Simulation summary

We ran DD-PBE0 on HSE06 geometries on Sr on Hf's site in monoclinic HfO2 (P21/c) (charge -1, spin 1/2, about C1 symmetry, nucleus: Hf with 7 O at 2.02 to 2.43 Å, 2.02 Å from the atom with the most spin) (remark: this charge is never the stable one; the isotropic part lacks core polarization) and found that its isotropic hyperfine coupling constant of ¹⁷⁷Hf is -23.5 MHz and its ¹⁷⁷Hf anisotropic hyperfine parameter b (A∥ = a + 2b) is -0.88 MHz.